DFT results

## rock salt NaBr [Fm-3m], at the r2SCAN+rVV10 geometry
G0W0@r2SCAN results
calculated Eg: 7.30 eV
experiment: band gap 7.7 eV (single crystal)